[DFT (r2SCAN)] (N₂)_i in a-InZnO (In:Zn = 1:5), charge 0, as an N2 molecule, with N bonded to no metal, and N bonded to In at 2.57 Å (remark: a learned potential made the glass): interatomic distance in the N–N bond = 1.094 Å, highest local vibrational mode frequency of the defect (harmonic, frozen host) = 2377 cm-1, average Bader charge of those N atoms = -0.05 e
[DFT (r2SCAN)] interstitial N₂ molecule in amorphous In-Ga-Zn oxide (In:Ga:Zn = 2:2:1), charge state 0, molecular N₂, neither N atom bonded to a metal (remark: a learned potential made the glass): interatomic distance in the N–N bond = 1.097 Å, highest local vibrational mode frequency of the defect (harmonic, frozen host) = 2355 cm-1, average Bader charge of those N atoms = -0.05 e